Task: estimate the r²SCAN+U+rVV10 result for triclinic Fe₂CoTlBr₈ (P1).
Answer: hole effective mass mh* at 5° to the [1−10] axis 3.6 mₑ, hole effective mass mh* at 4° to the [111] axis 20 mₑ and hole effective mass mh* at 5° to the [11−1] axis 32 mₑ

Q: What does r2SCAN give for Cs2LiAlH6 (P-3m1)?
A: The m* of holes parallel to the (001) plane is 3.4 mₑ and the mh* along c is 0.72 mₑ.

Q: What does r2SCAN give for monoclinic V₂PuRbO₈ (C2/m)?
A: The hole mass along the b-axis is 1.2 mₑ and the hole effective mass along the a axis is 6.6 mₑ.

Task: estimate the r2SCAN result for monoclinic SnLaF₅ (C2/c).
Answer: hole effective mass at 16° from the normal to the bc plane 1.4 mₑ, hole effective mass at 16 degrees from the crystallographic c direction 2.5 mₑ and hole mass along the b-axis 4.3 mₑ

Q: What does r2SCAN give for monoclinic GaLi₃H₆ (P2₁/c)?
A: The hole effective mass at 11 degrees from the crystallographic c direction is 1.2 mₑ, the hole mass along the b-axis is 2.6 mₑ and the hole effective mass at 11° from the normal to the bc plane is 4.5 mₑ.

Task: estimate the r²SCAN+rVV10 result for monoclinic NbSnI₆ (C2/m).
Answer: hole mass along the b-axis 7.9 mₑ, m*h (∥ [10−1]) 9.4 mₑ and hole effective mass mh* at 4° to the [101] axis 15 mₑ

Q: What does r²SCAN+U give for Ba2CaV2Si4O14 (P1)?
A: The effective mass of holes at 17° to the a-axis is 18 mₑ and the mh* (17° from b*) is 31 mₑ.

Q: What does r²SCAN+rVV10 give for C4H8ClF2NO2 (P21/c)?
A: The hole effective mass along the a axis is 15 mₑ.

Task: estimate the r2SCAN result for orthorhombic Sr₂CmO₄ (Pbam).
Answer: mh* along c 2.0 mₑ and hole effective mass along the a axis 2.9 mₑ

Task: estimate the r²SCAN+U result for triclinic Ni₂Mn₃WP₆O₂₄ (P1).
Answer: hole effective mass mh* at 17° to the [01−1] axis 9.9 mₑ and effective mass of holes at 18° to the a-axis 18 mₑ

Q: What does r²SCAN+rVV10 give for Cs7O2Br3 (I4/mmm)?
A: The m* of holes parallel to the (001) plane is 0.84 mₑ.

Task: estimate the r²SCAN+rVV10 result for hexagonal ScTlTe₂ (P6₃/mmc).
Answer: m* of holes parallel to the (001) plane 0.31 mₑ and mh* along c 0.13 mₑ

Task: estimate the r²SCAN+U result for monoclinic molybdenum ferrite (C2/m).
Answer: hole effective mass at 5° from the normal to the bc plane 3.4 mₑ, hole mass along the b-axis 8.4 mₑ and hole effective mass at 5 degrees from the crystallographic c direction 9.7 mₑ

Task: estimate the r²SCAN+rVV10 result for InI2Br (P-1).
Answer: hole effective mass at 27° from the normal to the bc plane 1.4 mₑ, hole effective mass mh* at 21° to the [011] axis 2.4 mₑ and hole effective mass mh* at 16° to the [1−11] axis 5.2 mₑ

Q: What does r²SCAN+U give for orthorhombic TaCrSr₄O₈ (Cmmm)?
A: The hole mass along the b-axis is 5.0 mₑ, the hole effective mass along the a axis is 9.4 mₑ and the mh* along c is 34 mₑ.

Task: estimate the r2SCAN result for monoclinic Cs₂GeF₄ (P2₁/m).
Answer: hole effective mass mh* at 16° to the [10−1] axis 9.0 mₑ, hole mass along the b-axis 15 mₑ and m*h (∥ [101]) 17 mₑ

Q: What does r2SCAN give for Li4CuTaO6 (C2)?
A: The effective mass of holes at 6° to the a-axis is 7.6 mₑ, the hole mass along the b-axis is 8.6 mₑ and the effective mass of holes at 6° to the ab-plane normal is 28 mₑ.

Task: estimate the r²SCAN+U result for monoclinic Ni₄O₉P₂ (P2₁/c).
Answer: hole effective mass at 4 degrees from the crystallographic c direction 3.9 mₑ, hole mass along the b-axis 9.7 mₑ and hole effective mass at 4° from the normal to the bc plane 16 mₑ

Task: estimate the r²SCAN+rVV10 result for triclinic C₁₄H₁₄O₂ (P-1).
Answer: effective mass of holes at 8° to the a-axis 2.5 mₑ, hole effective mass mh* at 20° to the [110] axis 11 mₑ and effective mass of holes at 17° to the ab-plane normal 24 mₑ

Task: estimate the r²SCAN+rVV10 result for monoclinic NpAg₂Rb₂Se₄ (C2/m).
Answer: hole mass along the b-axis 0.44 mₑ and hole effective mass along the a axis 3.2 mₑ

Q: What does r²SCAN+U+rVV10 give for monoclinic FeYF₆ (C2/m)?
A: The hole mass along the b-axis is 3.2 mₑ.

Q: What does r²SCAN+rVV10 give for orthorhombic PtRb₂Se₂ (Immm)?
A: The hole effective mass along the a axis is 0.82 mₑ, the hole mass along the b-axis is 1.2 mₑ and the mh* along c is 11 mₑ.

Q: What does r²SCAN+rVV10 give for CsLiPbSe2 (C2/m)?
A: The hole mass along the b-axis is 1.2 mₑ, the mh* normal to the bc plane is 1.7 mₑ and the mh* along c is 35 mₑ.

Q: What does r²SCAN+rVV10 give for hexagonal AgKSe (P6₃/mmc)?
A: The m* of holes parallel to the (001) plane is 0.28 mₑ and the mh* along c is 4.6 mₑ.

Task: estimate the r2SCAN result for triclinic IrNiSe₆ (P-1).
Answer: hole effective mass mh* at 24° to the [1−1−1] axis 0.75 mₑ, hole effective mass at 20° from the normal to the bc plane 3.5 mₑ and hole effective mass at 19° from the b axis 5.0 mₑ

Task: estimate the r²SCAN+rVV10 result for orthorhombic SnAgLaSe₃ (Cmcm).
Answer: hole effective mass along the a axis 0.51 mₑ, hole mass along the b-axis 0.74 mₑ and mh* along c 2.6 mₑ

Q: What does r²SCAN+rVV10 give for triclinic C₂₂H₂₄O₄S₂ (P-1)?
A: The effective mass of holes at 16° to the a-axis is 2.7 mₑ and the mh* (16° from b*) is 3.3 mₑ.

Q: What does r²SCAN+rVV10 give for monoclinic Rh₂Ba₆AsI₃ (C2/m)?
A: The effective mass of holes at 3° to the a-axis is 2.2 mₑ, the hole mass along the b-axis is 2.6 mₑ and the effective mass of holes at 3° to the ab-plane normal is 28 mₑ.

Q: What does r2SCAN give for monoclinic TcSrO₄F (C2/m)?
A: The mh* along c is 38 mₑ.

Q: What does r²SCAN+rVV10 give for triclinic C₁₂H₁₈N₈O₂ (P-1)?
A: The hole effective mass mh* at 14° to the [11−1] axis is 4.8 mₑ, the hole effective mass mh* at 25° to the [011] axis is 9.4 mₑ and the hole effective mass mh* at 12° to the [101] axis is 18 mₑ.

Q: What does r2SCAN give for NaInOS (Pmc21)?
A: The mh* along c is 1.1 mₑ, the hole mass along the b-axis is 3.0 mₑ and the hole effective mass along the a axis is 3.9 mₑ.

Q: What does r2SCAN give for R-niobium pentoxide (C2/m)?
A: The mh* along c is 1.1 mₑ, the hole mass along the b-axis is 4.3 mₑ and the hole effective mass along the a axis is 10 mₑ.